Simulation summary

[transition-state theory with Eckart tunneling on PW6B95-D3(BJ)//ωB97X-D3(BJ)] gas-phase reaction Hf(CH3O)(MeCp)2(CH3) + HOSiH2OSiH2OH → Hf(OSiH2OSiH2OH)(MeCp)2(CH3) + CH3OH, path: proton relay through the neighboring OH; second reactant: a molecular model of a pair of neighbouring silanols; surface modeled: silica (remark: not checked against measurements; the direct proton transfer may be lower; overstated, as the saddle lies below the reactants): log10 of the high-pressure-limit rate constant (cm³ molecule⁻¹ s⁻¹) at 100 °C = -18.3, log10 of the high-pressure-limit rate constant (cm³ molecule⁻¹ s⁻¹) at 200 °C = -18.4, log10 of the high-pressure-limit rate constant (cm³ molecule⁻¹ s⁻¹) at 300 °C = -18.4, log10 of the high-pressure-limit rate constant (cm³ molecule⁻¹ s⁻¹) at 400 °C = -18.5
[r2SCAN+rVV10 with HSE06 band edges] MgZnSe2 (P-4m2), Mo on Mg's site, an ordered alloy: zero-phonon energy for electron capture at a centre of charge +2 = 1.74 eV, Franck–Condon shift for electron capture at charge +2 = 0.42 eV, mean energy of the phonons coupled to electron capture by a center of charge +2 = 22 meV, lower limit on the Huang–Rhys factor for electron capture by a center of charge +2 = 18.7, classical electron capture barrier ΔEb (initial charge +2) = 1.04 eV, spectral width of the emission at T = 300 K (e⁻ capture, initial q = +2) = 0.36 eV
[transition-state theory on HSE06-D3(BJ)//r2SCAN+rVV10] α-cristobalite SiO2(101) with 4.9 × 10¹⁴ NH2 cm⁻², etch step (*O)2SiF2 + HF(g) → (*O)SiF3 + *OH (HF breaking the Si-O back bond; once the site has reacted with 1 HF), in-plane cell area of 1.63 nm² (remark: r2SCAN+rVV10 missed its lab check on barriers; the surface is metastable, as it has a lower form): decadic logarithm of the barrier-crossing frequency per vacant site in s⁻¹ from the gas at 1 Torr and 25 °C = -12.5, decadic logarithm of the barrier-crossing frequency per vacant site in s⁻¹ from the gas at 1 Torr and 250 °C = -6.4, decadic logarithm of the barrier-crossing frequency per vacant site in s⁻¹ from the gas at 1 Torr and 600 °C = -3.1, log10(k/s⁻¹) for barrier crossing from the adsorbed state at 25 °C = -11.1, log10(k/s⁻¹) for barrier crossing from the adsorbed state at 250 °C = -1.1, log10(k/s⁻¹) for barrier crossing from the adsorbed state at 600 °C = 4.2
[r2SCAN+rVV10] clean AlN(000-1)-(2×2) surface with Al adatoms, reaction GaCl3(g) → GaCl2* + Cl* (dissociative adsorption; GaCl2 goes to the N rest atom and Cl to the Al adatom) at an adatom and the nearest rest atom (bare Al and bare N), surface supercell of 1.00 nm² (remark: this method missed its lab check on barriers): barrier height referenced to the adsorbed state = 0.65 eV, energy of the transition state above the separated reactants = -4.66 eV